## BeCd2MgSe2Te2 in Cmm2
DFT-HSE06 results
remark: doubtful: it includes the strain energy of another functional's geometry
mixing enthalpy with respect to P-42m BeMgCd2Te4 and P-42m BeMgCd2Se4: 20.51 meV per atom